According to PBEsol+DMFT, Ag substituting for Pd in PdNiCuSn (space group Pmmm) (12.5% Ag) has a largest long-lived d-shell local moment in the paramagnetic state of 0.077 μ_B and a largest instantaneous d-electron local moment of 0.965 μ_B. According to DFT-PBEsol, the (100) surface plane of WCo$_2$Ni (space group I4/mmm) (3.6 Å thick) has a surface energy σ of 3.41 J m⁻². At the MACE-MPA-0 (machine-learned potential) level, the (110) surface plane of TaPt (space group Cmcm) (8.1 Å thick) shows a surface energy σ of 2.01 J m⁻². At the r2SCAN+SOC level, the (100) surface plane of In$_2$Ga$_2$S$_5$Se (space group C2) (4.6 Å thick) (remark: doubtful: it includes the strain energy of another functional's geometry) shows a surface energy σ of 0.35 J m⁻².